formula; symmetry; case; functional; remark; ⁶⁹Ga A-tensor eigenvalue of least magnitude [MHz]; middle principal value of A(⁶⁹Ga) by magnitude [MHz]; ⁶⁹Ga principal hyperfine coupling constant (largest in magnitude) [MHz]
wurtzite GaN; P6_3mc, #186; defect pair of fluorine substituting for nitrogen and boron substituting for gallium (FN–BGa), charge +1, spin 1/2, about C1 symmetry, nucleus: Ga with 3 N at 1.91 to 1.92 Å and 1 F at 1.97 Å, 3.33 Å from the atom with the most spin; HSE06 hybrid DFT; "this charge is never the stable one; the isotropic part lacks core polarization"; 80.3; 81.5; 110
β-Ga2O3; C2/m, #12; manganese substituting for gallium (MnGa), charge -1, spin 5/2, on the Ga site with 6 O at a mean 2.00 Å, about Cs symmetry, nucleus: Ga with 4 O at 1.80 to 1.87 Å, 3.37 Å from the atom with the most spin, mean of 2 alike; HSE06 hybrid DFT; the isotropic part lacks core polarization; 7.85; 8.43; 9.65